compound; symmetry; functional; refractive index extrapolated to infinite wavelength; optical permittivity ε_opt; refractive index n (λ = 589 nm); long-wavelength Δn; Δn(589 nm); V-number
CdAs2O6 (cadmium metaarsenate); P-31m; r2SCAN shifted to the HSE06 gap; 1.89; 3.59; 1.92; 0.050; 0.052; 46